Q: What does rev-vdW-DF2 give for the band of the symmetric C-H stretch of CH2 bonded to two C (mixed with the C-H stretch of CH2 bonded to two C; one mode per cell) at the reacting site after the step Ru(chd)(CO)3 → Ru(chd)(CO)2* + CO (chd = 1,3-cyclohexadiene) on β-Si<sub>3</sub>N<sub>4</sub>(0001) with 6.0 NH<sub>2</sub>/nm² and 6.0 NH/nm² (1.5 nm² cell) (remark: not checked against measurements; the product may have lower forms)?
A: The infrared intensity (per cell, field normal to the surface) is 1.5 km/mol.

Task: estimate the PBEsol result for the band of the antisymmetric deformation of CH3 bonded to Al (2 modes per cell) at the reacting site after the step AlMe3 → AlMe2* + Me* on ruthenium(0001) carrying a quarter monolayer of oxygen in hcp hollows, (2×2) (1.0 nm² cell) (remark: not checked against measurements; the product may have lower forms).
Answer: infrared intensity (per cell, field normal to the surface) 0.2 km/mol

Q: What does r2SCAN+rVV10 give for the band of the in-plane vibration of H bonded to three Mo (mixed with the up-and-down vibration of H bonded to three Mo; 2 modes per cell) at the reacting site after the step OMe* → H2C=O* + H* (earlier: OMe is adsorbed alone) on bare Mo(110) (1.1 nm² cell) (remark: not checked against measurements; the product may have lower forms)?
A: The infrared intensity (per cell, field normal to the surface) is 0.4 km/mol.

Task: estimate the PBEsol result for the band of the bend of OH bonded to Si (mixed with the Si-O stretch of OH bonded to Si; motion of the slab's own bonds; one mode per cell) at the reacting site before the step O-SiMe3* + SiH2(NEt2)2 → O-SiH2(NEt2)* + SiMe3(NEt2) (earlier: SiMe3(NMe2) binds at O-H and loses NMe2 as HNMe2) on α-cristobalite SiO2(101) with 4.9 single silanols per nm² (1.6 nm² cell) (remark: not checked against measurements).
Answer: infrared intensity (per cell, field normal to the surface) 5.2 km/mol

Q: What does rev-vdW-DF2 give for the band of the O-H stretch of hydrogen-bonded OH bonded to two Al (2 modes per cell) at the reacting site after the step O-SiMe3* + TiCl4 → O-TiCl3* + SiMe3Cl (earlier: SiMe3(NMe2) binds at O-H and loses NMe2 as HNMe2) on α-Al<sub>2</sub>O<sub>3</sub>(0001) (hydroxylated, bridging OH: 15.3 nm⁻²) (1.4 nm² cell) (remark: not checked against measurements; the product may have lower forms)?
A: The infrared intensity (per cell, field normal to the surface) is 78 km/mol.

Task: estimate the PBEsol result for the band of the antisymmetric C-H stretch of CH3 bonded to C (6 modes per cell) at the reacting site after the step N-H* + Hf(NEtMe)4 → N-Hf(NEtMe)3* + HNEtMe on Si(100)-(2×1), with one NH2 and one H on each dimer, and every NH2 on the same side of the row (1.2 nm² cell) (remark: not checked against measurements; the product may have lower forms).
Answer: infrared intensity (per cell, field normal to the surface) 24 km/mol

Task: estimate the PBEsol result for the band of the Ga-O stretch of O bonded to Ga and Mo (mixed with the Mo-O stretch of O bonded to Ga and Mo; one mode per cell) at the reacting site after the step O-MoO2Cl* + H2O → O-MoO2(OH)* + HCl (earlier: MoO2Cl2 binds at O-H and loses Cl as HCl) on amorphous InGaZnO4 with 6.9 OH per nm² (1.2 nm² cell) (remark: not checked against measurements; one small patch, and a learned potential made the glass; the product may have lower forms).
Answer: infrared intensity (per cell, field normal to the surface) 19 km/mol